DFT results

WMoSi4 [C2/m], neutral Mo vacancy, 36-atom cell
functional: PBE
near-Fermi-level density of states (DOS, window half-width ≈ 0.4 eV): 0.134 states/eV per atom

delta′-Ti2N [I41/amd], P substituting for N, 1 in 10
functional: PBE
near-Fermi-level density of states (DOS, window half-width ≈ 0.4 eV): 0.540 states/eV per atom

AgAl3 [Cmmm]
functional: BLYP
near-Fermi-level density of states (DOS, window half-width ≈ 0.4 eV): 0.333 states/eV per atom

NbWAl10 [P312], silicon-on-aluminum substitution (SiAl) (site 2 of 5), 1 in 30
functional: PBE
remark: doubtful: the average over energy may be far from the value at the Fermi level itself, and can even change the other way
near-Fermi-level density of states (DOS, window half-width ≈ 0.4 eV): 0.249 states/eV per atom

WN [P6_3/mmc]
functional: PBEsol
near-Fermi-level density of states (DOS, window half-width ≈ 0.4 eV): 0.407 states/eV per atom

Zr3WTiC5 [R3m], Hf substituting for Zr (site 3 of 3), 11.1% Hf
functional: PBE
remark: doubtful: the cells may differ in a second way, such as a distortion that only some of them made, so their differences needn't come from the stated change
near-Fermi-level density of states (DOS, window half-width ≈ 0.4 eV): 0.241 states/eV per atom

Cd3S2Se [P-3m1], bismuth-on-sulfur substitution (BiS), 5.56% Bi
functional: r²SCAN
near-Fermi-level density of states (DOS, window half-width ≈ 0.4 eV): 0.131 states/eV per atom

TiCoNiSi6 [P3m1], ruthenium-on-cobalt substitution (RuCo), 1 in 4
functional: RPBE
near-Fermi-level density of states (DOS, window half-width ≈ 0.4 eV): 0.330 states/eV per atom

Fe2Ni [Immm], zinc-on-nickel substitution (ZnNi), 1 in 9
functional: r²SCAN
near-Fermi-level density of states (DOS, window half-width ≈ 0.4 eV): 0.657 states/eV per atom
spin polarisation near the Fermi level: -55.27 %
total magnetization of the cell: 55.17 μB
maximum site-projected spin moment: 2.885 μB

C15 ZrV2 [Fd-3m]
functional: PBE
near-Fermi-level density of states (DOS, window half-width ≈ 0.4 eV): 1.703 states/eV per atom

GeSb2SeTe3 [R3m], neutral native antimony interstitial (Sb_i), 28-atom cell
functional: PBE
near-Fermi-level density of states (DOS, window half-width ≈ 0.4 eV): 0.440 states/eV per atom

AuAg [R-3m], neutral Au-on-Ag antisite, 32-atom cell
functional: PBE
near-Fermi-level density of states (DOS, window half-width ≈ 0.4 eV): 0.282 states/eV per atom